Computed values

formula  symmetry  case  functional  remark  result
Mg4HfSiO8  C2/m  at 8 GPa  DFT (r2SCAN)  -  a-axis lattice constant 10.15 Å; unit cell dimension b 5.808 Å; lattice parameter c 5.892 Å; theoretical density 5.048 g/cm3; mean nearest-neighbour (NN) spacing 1.874 Å; distance from silicon to the closest atom in its first coordination shell 1.775 Å
ZrLi4CO6  No. 5  -  DFT (r2SCAN)  -  volume per atom 10.9 A^3/atom
MnNiSrAs2  No. 119  -  SevenNet-0 (machine-learned potential)  without LO-TO splitting  maximum zone-center phonon frequency (no LO-TO splitting) 218 cm-1
Cd4SSeTe2  P2/m  -  DFT (PBE)  -  formation energy from the elements -0.36 eV per atom
NbTaS5  No. 74  at p = 1 GPa  DFT (PBE)  -  a-axis lattice constant 4.824 Å; unit cell dimension b 9.462 Å; lattice parameter c 15.06 Å; theoretical density 4.194 g/cm3; mean nearest-neighbour (NN) spacing 2.339 Å; distance from tantalum to the closest atom in its first coordination shell 2.221 Å
ordered Ga0.5Al0.5Sb0.25P0.25As0.5  No. 40  -  PET-OMat-S (machine-learned potential)  -  isotropic aggregate V_P 5.131 km/s; shear sound speed (polycrystalline) 2.977 km/s; Debye temperature derived from elastic moduli 339.1 K
HfSnSe4  P-3m1  -  PBE+D3(BJ)  -  volume per atom 25.0 A^3/atom
MoReO6  No. 129  biaxial ε_∥ = -1.5%, (001) plane  DFT (r2SCAN)  doubtful  energy relative to the unstrained structure 9.560 meV/atom
ordered Sn0.2Si0.8C  No. 44  biaxial ε_∥ = +1%, (001) plane  DFT (PBEsol)  -  harmonic average of the effective mass of holes over crystal directions 0.598 m0; energy relative to the unstrained structure 2.579 meV/atom; average in-plane stress (tensile positive) 3.674 GPa
Zn3Au  No. 221  -  DFT (PBE)  -  B_0 95 GPa
ordered Cd0.5Mg0.5S0.5Se0.5  No. 25  -  DFT (LDA)  -  computed smallest direct gap 1.424 eV
NaBiSn2O6  R3  at 4 GPa  DFT (LDA)  -  harmonic average of the effective mass of holes over crystal directions 1.568 m0